Within r²SCAN shifted to the HSE06 gap, tetragonal LaPd2F11 (space group I4/mcm) is found to have a refractive index at 589 nm (across c) of 1.83 and a refractive index at 589 nm (along c) of 1.75.
Within r²SCAN+rVV10, monoclinic Ba2SrAl2As4 (space group C2/m) is found to have an electron density of states mass of 0.46 m_e, an effective density of conduction states at 300 K of 7.9e+18 per cm³, a distance to the next conduction band of 0.92 eV, a hole mass of 0.63 m_e, a hole density of states mass of 1.1 m_e and an effective density of valence states at 300 K of 2.9e+19 per cm³.
tetragonal Rh5Zn (space group P4/mmm) was studied in r2SCAN meta-GGA, where its states at the Fermi level equals 1.27 per eV per atom.
Within r2SCAN meta-GGA, monoclinic LaTaO4 (space group P21/c) is found to have an energy above hull of 110 meV/atom, a cohesive energy of 7.29 eV/atom, a density of 7.54 g/cm³ and a formation energy with spin-orbit coupling of -3.409 eV/atom.
Within r2SCAN meta-GGA, orthorhombic Sc2Zn4Al3 (space group Cmce) is found to have a resistivity times mean free path along worst axis of 24.2 ×10⁻¹⁶ Ω m².
AgPu2O8 (space group C2/m) was studied in r2SCAN meta-GGA, where its mean electron effective mass equals 1.30 electron masses.
V2FePt9 (space group P4/mmm) was studied in r2SCAN meta-GGA, where its mean Bader charge (V) equals 1.43 e, its mean Bader charge (Fe) equals 1.03 e and its mean Bader charge (Pt) equals -0.43 e.
Within r2SCAN meta-GGA, monoclinic DySCl (space group P21/c) is found to have an elastic constant (C11) of 84.0 GPa, an elastic constant (C12) of 42.7 GPa, an elastic constant (C13) of 32.4 GPa, an elastic constant (C22) of 113 GPa, an elastic constant (C23) of 48.2 GPa and an elastic constant (C33) of 111 GPa.